{"compound": "(001)-oriented intermetallic MgZrRh surface", "space_group": "Pnma", "system": "4.1-Å-thick slab", "method": "DFT (LDA)", "calculated bandgap energy [eV]": 0.00}